When ordered MgSe0.75S0.25 [Pm-3m] is calculated with DFT (r2SCAN), the Mg RMS displacement per axis at 0 K is 0.063 Å, the Se RMS displacement per axis at 0 K is 0.042 Å and the S RMS displacement per axis at 0 K is 0.054 Å.

When V2O3 (vanadium oxide) [Iba2] is calculated with r²SCAN+U, the V RMS displacement per axis at 0 K is 0.037 Å and the O RMS displacement per axis at 0 K is 0.051 Å.

When ZnIr2Te4 (zinc iridium telluride) [Fd-3m] is calculated with r²SCAN+rVV10, the Zn RMS displacement per axis at 0 K is 0.047 Å, the Ir RMS displacement per axis at 0 K is 0.028 Å and the Te RMS displacement per axis at 0 K is 0.033 Å.

When olivine-type Li2ZnI4 is calculated with r²SCAN+rVV10, the Li RMS displacement per axis at 0 K is 0.119 Å, the Zn RMS displacement per axis at 0 K is 0.053 Å and the I RMS displacement per axis at 0 K is 0.048 Å.

We ran DFT (r2SCAN) on Mg2OSe [Pmmn] and found that its Mg RMS displacement per axis at 0 K is 0.056 Å, its O RMS displacement per axis at 0 K is 0.053 Å and its Se RMS displacement per axis at 0 K is 0.041 Å.

We ran DFT (r2SCAN) on CuP2 (copper phosphide) [P2_1/c] and found that its Cu RMS displacement per axis at 0 K is 0.048 Å and its P RMS displacement per axis at 0 K is 0.046 Å.

We ran DFT (r2SCAN) on YIn(BO3)2 [R-3] and found that its Y RMS displacement per axis at 0 K is 0.037 Å, its In RMS displacement per axis at 0 K is 0.033 Å, its B RMS displacement per axis at 0 K is 0.052 Å and its O RMS displacement per axis at 0 K is 0.057 Å.

When Sr2Ag2ZrS5 (strontium silver zirconium sulfide) [C2/m] is calculated with DFT (r2SCAN), the Ag RMS displacement per axis at 0 K is 0.058 Å, the Sr RMS displacement per axis at 0 K is 0.045 Å, the Zr RMS displacement per axis at 0 K is 0.043 Å and the S RMS displacement per axis at 0 K is 0.054 Å.

We ran DFT (r2SCAN) on Zn2SnGeAs4 [I-4] and found that its Zn RMS displacement per axis at 0 K is 0.048 Å, its Sn RMS displacement per axis at 0 K is 0.038 Å, its Ge RMS displacement per axis at 0 K is 0.041 Å and its As RMS displacement per axis at 0 K is 0.041 Å.

We ran r²SCAN+rVV10 on Ca5In2Sb6 (calcium indium antimonide) [Pbam] and found that its Ca RMS displacement per axis at 0 K is 0.056 Å, its In RMS displacement per axis at 0 K is 0.042 Å and its Sb RMS displacement per axis at 0 K is 0.041 Å.

We ran r²SCAN+U on LaNiO3 (lanthanum nickel oxide) [R-3c] and found that its La RMS displacement per axis at 0 K is 0.033 Å, its Ni RMS displacement per axis at 0 K is 0.034 Å and its O RMS displacement per axis at 0 K is 0.060 Å.

When Zn2MoO4(SeO3) [P2_1] is calculated with DFT (r2SCAN), the Zn RMS displacement per axis at 0 K is 0.046 Å, the Mo RMS displacement per axis at 0 K is 0.039 Å, the Se RMS displacement per axis at 0 K is 0.040 Å and the O RMS displacement per axis at 0 K is 0.066 Å.

We ran DFT (r2SCAN) on Ba2SnS3F2 [Pnma] and found that its Ba RMS displacement per axis at 0 K is 0.038 Å, its Sn RMS displacement per axis at 0 K is 0.039 Å, its S RMS displacement per axis at 0 K is 0.056 Å and its F RMS displacement per axis at 0 K is 0.067 Å.

When ZnAsF5 [C2/c] is calculated with DFT (r2SCAN), the Zn RMS displacement per axis at 0 K is 0.049 Å, the As RMS displacement per axis at 0 K is 0.047 Å and the F RMS displacement per axis at 0 K is 0.069 Å.

When rock-salt TmBi is calculated with r²SCAN+rVV10, the Tm RMS displacement per axis at 0 K is 0.036 Å and the Bi RMS displacement per axis at 0 K is 0.032 Å.

When YMnAlS4 (yttrium manganese aluminum sulfide) [Imma] is calculated with DFT (r2SCAN), the Y RMS displacement per axis at 0 K is 0.042 Å, the Mn RMS displacement per axis at 0 K is 0.055 Å, the Al RMS displacement per axis at 0 K is 0.051 Å and the S RMS displacement per axis at 0 K is 0.052 Å.